rhombohedral Ba2IrNiZn6 (R-3m, no. 166) | r2SCAN meta-GGA | V/N: 21 Å3/atom